First-principles data

Ba3Ca4Mg (P4/mmm) | DFT (r2SCAN) | closest Ca–Mg contact distance: 3.47 angstrom | shortest Ca–Ca bond length: 3.76 angstrom | shortest Ba–Ba bond length: 4.12 angstrom
orthorhombic CuGa₂Zn₆ (No. 71) | DFT (r2SCAN) | mean atomic volume: 16.6 Å3/atom
tetragonal H₅In₂Re (No. 107) | r²SCAN+rVV10 | In quadrupolar coupling magnitude: 1031 MHz | max. NQR freq. (In): 172 MHz
tetragonal Ag₂BaS₂ (No. 139) | r²SCAN + SOC | valence-band spin-splitting energy: 0.00 meV | valence-band spin-splitting strength α_v: 0.00 eV Å | conduction band spin-splitting energy: 0.00 meV | conduction-band spin-splitting coefficient α: 0.00 eV Å
C15H12O5 (P-1) | r²SCAN+rVV10 shifted to the HSE06 gap | n_∞: 1.87 | high-frequency relative permittivity: 3.48 | optical constant n at 589 nm: 1.96 | optical anisotropy Δn in the long-wavelength limit: 0.561 | birefringence at 589 nm: 0.695 | V_d: 10
Cu(O2)F (Pmn21) | DFT (r2SCAN) | single-crystal elastic constant C11: 130 GPa | single-crystal elastic constant C12: 69.6 GPa | single-crystal elastic constant C13: 69.5 GPa | single-crystal elastic constant C22: 186 GPa | single-crystal elastic constant C23: 73.1 GPa | single-crystal elastic constant C33: 115 GPa
tetragonal Br₄CuGa (No. 112) | r²SCAN+rVV10 | energy separation ΔE to the next valence band: 0.00 eV
trigonal CaO₆RuSc (No. 163) | DFT (r2SCAN) | mean atoms-in-molecules (AIM) basin volume for Ca: 12.2 Å3 | mean atoms-in-molecules (AIM) basin volume for Sc: 8.3 Å3 | mean atoms-in-molecules (AIM) basin volume for Ru: 8.8 Å3 | mean atoms-in-molecules (AIM) basin volume for O: 14.5 Å3
triclinic C₃₀H₃₀N₂O₁₆Tm₂ (No. 2) | r²SCAN+rVV10 | energy separation ΔE to the next valence band: 0.01 eV
L12 CuPd₃ | DFT (r2SCAN) | 450 nm reflectance: 65 % | 550 nm reflectance: 68 % | 633 nm reflectance: 69 % | 650 nm reflectance: 70 %
cubic Co₇Ir (No. 225) | DFT (r2SCAN) | cobalt 3d occupation number per atom: 7.7 | E_F-referenced center of mass of the occupied Co 3d partial DOS: -2.96 eV | iridium 5d occupation number per atom: 8.1 | E_F-referenced center of mass of the occupied Ir 5d partial DOS: -3.85 eV
Au2AlSn (R-3m) | DFT (r2SCAN) | bare plasma frequency ω_pl: 7.48 eV | Fermi velocity v_F (rms): 11.3 ×10⁵ m/s | product of resistivity and mean free path: 10.2 ×10⁻¹⁶ Ω m² | minimum plasma frequency: 7.45 eV | plasma frequency along the direction where it is highest: 7.53 eV | figure of merit ρλ along the optimal transport axis: 9.96 ×10⁻¹⁶ Ω m²